First-principles data

Formula  Space group  Case  Theory  Remark  Result
Ag1 As1 Pt1 S2  Cmc2₁  (111) face  r2SCAN+rVV10  -  surface energy σ 0.88 J/m^2
Ca2 Fe3 Mn1 O12 Sr2  Pm  -  r2SCAN+U  -  highest magnetic moment on any atom 3.51 μ_B; magnetization 0.79 T; magnitude of the spin polarisation of the Fermi-level density of states 100 %; energetic preference for ferromagnetism over the lowest-lying alternative ordering 25 meV per magnetic atom
Rh1 Sr3 Zn3  C2/m  -  r2SCAN+rVV10  -  V/N 26.6 Å3/atom
Al3 Cu2 Eu1  P6/mmm  (101̄0) face  r2SCAN meta-GGA  on the EuAl side of (10−10), next to Al and Eu  dissociation barrier of adsorbed N₂ (r2SCAN) 0.49 eV; dissociative adsorption barrier of gas-phase N₂ (r2SCAN) 0.19 eV; E_TS for N₂ dissociation in r2SCAN 0.193 eV